Crystal	Symmetry	Theory	Remark	Longitudinal wave speed c_L in a polycrystal [km s⁻¹]	v_t (polycrystal) [km s⁻¹]	Debye temperature (elastic) [K]
ordered Mg0.25Zn0.25Cd0.5S0.25Te0.75	Pm	DFT (PBEsol)	-	3.599	1.772	191.3
WZn7	Fm-3m	PET-OMat-S (machine-learned potential)	-	4.636	2.502	337.7
Sr2ZnAl3	Cm	DFT (PBEsol)	-	4.934	2.991	341.9
Ba3Rh6Zn2Cd	C2/m	DFT (PBEsol)	doubtful: it relaxed to a cell whose proportions differ from the given one's by over 8%	3.963	2.001	233.0
ordered Zr4Zn0.5Cd0.5Ga	P422	DFT (PBEsol)	-	4.750	2.346	288.4
Sr2Ag3AuAl6	P-6m2	DFT (PBEsol)	-	4.890	2.831	346.4
InGa5Te4	Cm	DFT (PBEsol)	-	3.426	1.966	222.7
Sr6Te2S3Se	C2	DFT (PBEsol)	-	4.311	2.531	268.2
Sc2GeTe	R-3m	DFT (PBEsol)	-	4.916	2.794	327.9
In4AlP2N3	Imm2	DFT (PBEsol)	-	5.475	2.833	361.5
ordered Ga0.2Al0.8Sb	Cm	DFT (PBEsol)	-	4.540	2.559	275.7
Ta2MoCB2	Pm	DFT (PBEsol)	-	6.462	3.685	541.4
Cd3Al3Sb2AsSe3	Cm	DFT (PBEsol)	-	4.181	2.182	241.4
Ca2PdAu	Fm-3m	PET-OMAD-S (machine-learned potential)	-	3.503	1.810	216.0
Si2SeS3	C2	DFT (PBEsol)	-	4.214	2.540	295.6
Ir7Rh	Fm-3m	GFN1-xTB (tight binding)	-	4.215	2.323	312.1
Zr2RuSi2	Immm	DFT (PBEsol)	-	6.770	3.834	499.6
Ca4Ni	Pm-3m	PET-OMat-S (machine-learned potential)	-	4.644	2.751	279.1
TiNb3Ru	R3m	DFT (PBEsol)	-	5.546	2.498	331.4
Ta2VMo	Fm-3m	MACE-MPA-0 (machine-learned potential)	-	4.768	2.024	267.6
ordered Sc2Te0.5Se2.5	C2	DFT (PBEsol)	-	4.681	2.429	278.9
Ti2RuMoN2	Imm2	DFT (PBEsol)	-	7.406	4.024	594.2
Cu2MnSnOSe3	Cm	DFT (PBEsol)	-	4.062	1.757	218.5
NiGe	P2_13	PET-OMAD-S (machine-learned potential)	-	4.589	1.815	262.9